First-principles data

At the RPBE//r2SCAN+rVV10 level, the etch step *PH + HCl(g) → Cl (on 1 Ga) + *PH-H (HCl splitting its H-Cl bond; once the site has reacted with 1 HCl) on adsorbate-free GaP(110) (1.25 nm² slab cell) (remark: not checked against measurements) shows an adsorption energy before reaction (negative if bound) of -0.25 eV and an energy of the product relative to the separated reactants of -0.01 eV.
According to LAK on r2SCAN geometries, an O atom (bonded to 1 Ga and 2 Zn; 3.39 Å from the defect) at an O vacancy (charge +2; the missing O was bonded to 2 Ga and 1 Zn; nearest metals Ga at 1.9 Å, Ga at 2.0 Å, Zn at 2.0 Å, Zn at 3.2 Å and Ga at 3.3 Å) in a-GaZnO (Ga:Zn = 2:1) (remark: such values missed their lab check; a learned potential made the glass; includes a lasting rearrangement of the glass) has a ¹⁷O NMR quadrupolar coupling parameter C_Q of 4.81 MHz.